DFT results

LiRh4Al3 in Im-3m, (110) surface by the study of adsorption in HSE06+D4 (starting from r2SCAN's structures) => HSE06+D4 adsorption energy of hydrogen -0.83 eV, HSE06+D4 adsorption energy of sulfur -2.118 eV, E_ads(H) − E_ads(S) (HSE06+D4) 1.29 eV
Ta5Ru6Rh in Immm, (112) surface by r2SCAN => WF 4.29 eV
Pb3GeO5 in P2_1, #4 by r2SCAN => bulk elastic modulus 30 GPa
YNiBC(001) surface in P4/nmm, #129, slab: large by r2SCAN => oxygen adsorption energy calculated with the r²SCAN functional -0.536 eV
strontium tungsten oxide (Sr5W3O14) in Cc, #9 by HSE06 => magnetic moment 0.00 Bohr magnetons per atom
anti-Th3P4-type La4Bi3 by r2SCAN => magnetic moment 0.38 Bohr magnetons per atom
ThNiAl intermetallic in P-62m, #189 by r2SCAN => volume per atom 19.3 Å3/atom
LaMg6Ga2 in P4/mmm by RPBE => energy of hydrogen adsorption with the revised Perdew–Burke–Ernzerhof (RPBE) functional -0.01 eV
zirconium rhodium boride (ZrRh3B) in Pm-3m, #221 by r2SCAN (remark: +1.50 eV on another face) => difference in adsorption energies (H minus S) at the r²SCAN level 2.83 eV
CaAl2O4 in P21/m by HSE06 => theoretical electronic band gap 6.97 eV
calcium zinc fluoride (Ca2ZnF6) in P-31m, #162 by r2SCAN+U, scaled to measurement => Mn²⁺ emission energy (r2SCAN+U) 2.18 eV
lutetium tungsten oxide (Lu2WO6) in P2/c, #13 by r2SCAN => elongation of the Wulff shape 1.03, flatness of the Wulff construction 1.048, fractional area of the dominant set of symmetry-equivalent faces on the Wulff polyhedron 42 %, average surface energy γ_avg of the Wulff particle 1.08 J/m^2, formation energy ΔEf for a 5 nm crystallite -3.174 eV atom⁻¹, sphericity of the Wulff shape 0.89
copper zinc tin antimonide (CuZn15Sn16Sb32) in P-4, #81 by HSEsol => ρ 5.78 g/cm³, decomposition energy (negative if stable) 5 meV per atom
Y6RhAg5 intermetallic in Cmmm, #65, (041) face by r2SCAN => γ_surf 1.09 J/m^2
Ga2TeS2 in I4_1md, #109, gap: G0W0 by the Bethe-Salpeter equation (on r2SCAN's bands) => lowest singlet exciton binding energy from the Bethe–Salpeter equation 0.298 eV, splitting between the lowest singlet and the lowest bright exciton 202 meV, energy of the first non-dark singlet exciton relative to the lowest singlet 102 meV, total oscillator strength of the first bright excitonic transition 0.88 per nm³, first bright exciton's oscillator strength in its most strongly absorbed polarisation 1.3 per nm³
bismuth scandium telluride (BiScTe3) in Pnma, #62 by r2SCAN+rVV10 => formation energy from the elements -0.82 eV atom⁻¹
bismuth gallium selenide (BiGa2Se4) in P4/nnc, #126 by r2SCAN => ρ 5.62 g/cm³, decomposition energy (negative if stable) -35 meV per atom, cohesive energy 3.22 eV atom⁻¹
zirconium niobium carbide (ZrNbC2) in R-3m, #166 by PBEsol => shear modulus of elasticity 199 GPa, Young's modulus 483 GPa [observed: Zr0.5Nb0.5C (alloy, Fm-3m): Young's modulus = 451 GPa (before irradiation)]
Sn2Te2Se in R-3m, #166 by r2SCAN+rVV10 => ρ 6.37 g/cm³, decomposition energy (negative if stable) 13 meV per atom, cohesive energy 3.22 eV atom⁻¹, density of states at the Fermi energy 0.40 per eV per atom
zinc chromite (ZnCr2O4) in Fd-3m, #227, (100) face by r2SCAN => hydrogen adsorption energy calculated with the r²SCAN functional -0.12 eV
KV3O7 in Pmmn by r2SCAN+U => shear modulus of elasticity 21 GPa, Young's modulus 52 GPa
PbLa2Te4 in I-42d by DD-r2SCANH with spin-orbit coupling => theoretical electronic band gap 1.41 eV
copper magnesium indium sulfide (Cu2MgIn2S5) in C222, #21 by r2SCAN => ρ 4.18 g/cm³, decomposition energy (negative if stable) 12 meV per atom, cohesive energy 3.74 eV atom⁻¹
Na6Zn4O6(O2) in P-1 by r2SCAN+rVV10 => formation energy from the elements -1.46 eV atom⁻¹